At the r²SCAN-L level, a carbon-on-sulfur substitution in Th3P4-type La3S4 (substituted fraction x = 1/16) (remark: doubtful: the average over energy may be far from the value at the Fermi level itself, and can even change the other way) shows a density of states within about 0.4 eV of the Fermi level of 0.610 states/eV per atom.